First-principles data

monoclinic hafnium oxide, P-on-O substitution, on the O site with 4 Hf neighbours at a mean 2.20 Å, net spin 1 μB at charge +4 and 0 μB at charge +3 | DFT-HSE06 (remark: it has rearranged away from the named sites; one charge is never the lowest (negative U); the host also self-traps holes; such values missed their lab check) | free-to-bound emission linewidth at 0 K (hole capture in charge state +3): 0.48 eV